Calculated properties

ordered Cd0.8Zn0.2Te in I-4m2, No. 119 by PET-OMAD-S (machine-learned potential) → formation energy -0.38 eV per atom